BiSbSe2I2 (space group Pmc21) by r2SCAN+rVV10 → average electron effective mass 0.29 m_e
Ga2AlP2As (space group P3m1) by SCAN → average electron effective mass 0.12 m_e
BiBr3 (space group C2/m) by DFT-LDA → average electron effective mass 0.63 m_e
Li2GaAlO4 (space group C2/m) by revPBE+D3(BJ) → average electron effective mass 0.49 m_e
Lu2TaNbO8 (space group P2) by r2SCAN meta-GGA → average electron effective mass 4.39 m_e
Mg2ZnCl6 (space group C2/m) by PBE+D3 → average electron effective mass 0.52 m_e
β-GaS (space group P63/mmc), 2D sheet, thickness 1 layer by DFT-LDA (remark: doubtful) → average electron effective mass 0.50 m_e
BaLi2GeSe4 (space group I-42m) by DFT (PBEsol) → average electron effective mass 0.37 m_e
HfSnSi2O8 (space group P1) by r2SCAN+rVV10 → average electron effective mass 0.88 m_e
K3NaTe2O8 (space group P-3m1) by r2SCAN meta-GGA → average electron effective mass 0.57 m_e
MgHfTiO5 (space group Amm2) by DFT (PBEsol) (remark: doubtful) → average electron effective mass 2.97 m_e
CuAg3Br4 (space group P-43m) by GFN1-xTB (tight binding) → average electron effective mass 0.60 m_e
Ca4Hf3ZrS12 (space group Pm) by DFT (PBEsol) → average electron effective mass 0.47 m_e
Mg3ZnSi4O12 (space group C2) by DFT (PBE) → average electron effective mass 0.45 m_e
AlInGa4N6 (space group Cm) by DFT-LDA → average electron effective mass 0.17 m_e
LaYSc2O6 (space group Pmn21) by DFT-LDA → average electron effective mass 1.89 m_e